DFT results

Q: What does rev-vdW-DF2 give for Fe2Co3Ni3 (space group Pmmm)?
A: The electronic density of states near the Fermi level (within about 0.2 eV) is 0.839 states/eV per atom, the spin polarization around the Fermi energy is -51.50 % and the max. atomic spin moment m_s is 2.631 μB.

Q: What does r2SCAN meta-GGA give for CrH2 (space group I4/mmm) (remark: doubtful: it relaxed to a cell whose proportions differ from the given one's by over 8%)?
A: The net spin moment is 0.00 Bohr magnetons per atom.

Task: estimate the r2SCAN meta-GGA result for body-centered tetragonal In.
Answer: crystal density 7.155 g cm⁻³, mean nearest-neighbor separation 3.266 Å, cell parameter a 3.892 Å, lattice parameter c 3.518 Å and average distance from the In site to its 14 nearest neighbors 3.481 Å
Experiment gives In (I4/mmm) a density of 7.31 g/cm³ (A6, 298 K) and a = 4.594 Å (A6, 293 K).

Q: What does DFT (PBEsol) give for double perovskite Cs₂AgAsCl₆ (uniaxial [001] strain of +2.4%, laterally clamped)?
A: The calculated minimum direct band gap is 2.191 eV.

Task: estimate the SCAN result for In₄SSeTe₄ (space group C2/m) (at 4 gigapascals).
Answer: electronic density of states near the Fermi level (within about 0.2 eV) 0.297 states/eV per atom

Q: What does DFT-LDA give for TaGe (space group F-43m) (at 4 GPa)?
A: The electronic density of states near the Fermi level (within about 0.2 eV) is 0.813 states/eV per atom and the Fermi-surface average of v_F is 3.888 10⁵ m/s.

Q: What does DFT (PBEsol) give for AgCu2Au (space group P3m1) (+1.2% biaxial strain in the (10-10) plane)?
A: The lattice parameter c is 8.831 Å, the crystal density is 12.37 g cm⁻³, the mean nearest-neighbor separation is 2.601 Å, the min. Ag–1NN distance is 2.708 Å and the maximum distance from Ag to its first-shell neighbors is 2.974 Å.

Q: What does r2SCAN meta-GGA give for RbVCl₃ (space group P6₃/mmc) (+2.25% (0001) biaxial strain)?
A: The net spin moment is 0.60 Bohr magnetons per atom.